DFT results

Task: estimate the PET-OMat-S (machine-learned potential) result for Sc2VMoGa2 [#115].
Answer: lowest zone-center optical phonon frequency (negative if imaginary) 103.3 cm^-1

Q: What does HSE give for Al4AsSbBi2 [P2/m] (at 2 GPa)?
A: The lowest zone-center optical phonon frequency (negative if imaginary) is -29.22 cm^-1.

Task: estimate the HSE result for Mg3Y [#139].
Answer: D(E) averaged from about 0.2 eV below to about 0.2 eV above EF 0.471 states/eV per atom

Task: estimate the GGA-PBEsol result for ordered Hf1.5Ti0.5Rh [#99].
Answer: D(E) averaged from about 0.2 eV below to about 0.2 eV above EF 0.705 states/eV per atom